InSbSe in Cm | r2SCAN+rVV10 and r2SCAN (remark: signs depend on the cell's orientation) | piezoelectric stress coefficient e$_{11}$ -0.24 C/m² | piezoelectric stress coefficient e$_{12}$ -0.11 C/m² | piezoelectric stress coefficient e$_{13}$ -0.17 C/m² | piezoelectric stress coefficient e$_{15}$ -0.05 C/m² | piezoelectric stress coefficient e$_{24}$ -0.03 C/m² | piezoelectric stress coefficient e$_{26}$ -0.08 C/m²
Bi3O3S in R-3, holes | HSE06 + SOC | thermoelectric power (TEP) at 900 K with doping of 1e+18 per cubic centimetre 1 μV/K | thermoelectric power (TEP) at 900 K with doping of 1e+19 per cubic centimetre 1 μV/K | thermoelectric power (TEP) at 900 K with doping of 1e+20 per cubic centimetre 2 μV/K | thermoelectric power (TEP) at 900 K with doping of 1e+21 per cubic centimetre 13 μV/K
Al$_4$B$_6$O$_{15}$ in R3 | DFT-r2SCAN | specific heat capacity at constant volume c$_V$ (T = 298 K) 0.815 J/(g K)
Mg$_2$CdO$_3$ in Cc, hole transport | HSE06 + SOC | thermoelectric power (TEP) at 300 K with doping of 1e+18 per cubic centimetre 732 μV/K | thermoelectric power (TEP) at 300 K with doping of 1e+19 per cubic centimetre 534 μV/K | thermoelectric power (TEP) at 300 K with doping of 1e+20 per cubic centimetre 337 μV/K | thermoelectric power (TEP) at 300 K with doping of 1e+21 per cubic centimetre 150 μV/K
SrSc2O4 in Pnma, electrons | HSE06 + SOC | thermoelectric power (TEP) at 300 K with doping of 1e+18 per cubic centimetre -478 μV/K | thermoelectric power (TEP) at 300 K with doping of 1e+19 per cubic centimetre -283 μV/K | thermoelectric power (TEP) at 300 K with doping of 1e+20 per cubic centimetre -113 μV/K | thermoelectric power (TEP) at 300 K with doping of 1e+21 per cubic centimetre -29 μV/K
sellaite (magnesium fluoride) | DFT-r2SCAN | % change in a per 1% change in cell volume 0.36 | Δc/c$_0$ in percent at a ΔV/V$_0$ of 1% 0.27
RhSbSe$_4$ in C2/m | r2SCAN+rVV10 | Se rms displacement from equilibrium along a, ⟨u_a²⟩^(1/2), at 298 K 0.092 angstrom | rms displacement of Se along the b axis at 298 K 0.084 angstrom | root mean square atomic displacement (Se, ∥ c, 298 K) 0.085 angstrom
NaCu$_2$O$_2$ in Pnma, temperature: 300 K | DFT-r2SCAN | force from third-order IFCs as % of that from second-order IFCs at classical thermal displacements 22 | 4ph percentage of the scattering rate of heat-carrying modes 10 | wave-like tunneling share of κ$_L$ in percent 3
Mg2MnO4 in P4122 | r2SCAN+U and HSE06 | maximum thickness-shear electromechanical coupling coefficient k² 0.0 % | largest thin-film piezoelectric coefficient e$_{31}$,f 0.03 C/m² | energy harvesting figure of merit in the optimum orientation 0.01 GPa
BaCu$_2$F$_8$ in C2 | r2SCAN + SOC (remark: The undoped crystal's own electrons and holes change the coefficient by 10 μV/K or more up to 10¹⁹ per cm³ at 900 K, and the second set's often at heavier doping and lower temperature too. Those values hang on the gap, and on giving electrons and holes the same relaxation time. r2SCAN usually makes a gap too narrow. HSE06 gives these bands a gap of 3.42 eV; The holes are so heavy that they may hop rather than move in bands, which the calculation assumes) | intrinsic σ/τ at 600 K 8.3e-05 ×10¹⁸ per Ω m s | intrinsic σ/τ at 900 K 0.0060 ×10¹⁸ per Ω m s
ScInS$_2$ in R-3m | DFT-r2SCAN | electron Fröhlich parameter α$_e$ 2.06 | electron polaron binding energy 53 meV | electron-polaron mass m$_{pol}$ 1.3 m_0 | Fröhlich coupling constant α for holes 1.31 | binding energy of the hole polaron 34 meV | hole polaron effective mass 0.40 m_0
YbZnSn in P63mc | r2SCAN + SOC (remark: The undoped crystal's own electrons and holes change the coefficient by 10 μV/K or more up to 10²¹ per cm³ at 300 K, up to 10²¹ at 600 K and up to 10²¹ at 900 K, and the second set's often at heavier doping and lower temperature too. Those values, of which some even have their sign reversed, hang on the overlap, and on giving electrons and holes the same relaxation time. r2SCAN can close a real gap) | intrinsic σ/τ at 300 K 80 ×10¹⁸ per Ω m s | intrinsic σ/τ at 600 K 130 ×10¹⁸ per Ω m s | intrinsic σ/τ at 900 K 170 ×10¹⁸ per Ω m s
In$_3$AsP$_2$ in Cc | DFT-r2SCAN | powder SHG coefficient 88.3 pm/V | max. d$_{SHG}$ (all polarizations parallel) 121 pm/V | Miller's delta 0.103 pm/V
SrAuIn in Pnma | DFT-r2SCAN | root-mean-square displacement of Sr along one axis at 0 K 0.046 angstrom | root-mean-square displacement of Au along one axis at 0 K 0.038 angstrom | root-mean-square displacement of In along one axis at 0 K 0.042 angstrom
Sr$_3$(BO$_3$)P in P6$_3$/mmc | DFT-r2SCAN | electron Fröhlich parameter α$_e$ 1.49 | electron polaron binding energy 64 meV | electron-polaron mass m$_{pol}$ 0.42 m_0 | Fröhlich coupling constant α for holes 4.05 | binding energy of the hole polaron 184 meV | effective LO phonon energy ħω_LO 43 meV
BaCrAsO$_6$ in P312 | r2SCAN+U and HSE06 | centre of the most intense infrared absorption band 441 cm⁻¹ | I$_{IR}$ of the strongest band 2567 km/mol | total infrared absorption intensity 7938 km/mol | highest infrared-active longitudinal optical mode frequency 748 cm⁻¹